First-principles data

r2SCAN+rVV10 predicts that an O atom (bonded to Ru, and to Ti of the surface; one of 2 alike) of intact adsorbed RuO4 on NH/TiN(111) (1 ML, bulk-continuation N sites) (areal coverage of 1.08 per square nanometer) (remark: an idealized termination; a bond of the surface opens) has a d(O–Ru) of 1.87 Å, a bond length between adsorbate O and surface Ti of 1.92 Å and a vertical distance above the highest heavy atom of the adsorbate-free surface of 2.4 Å.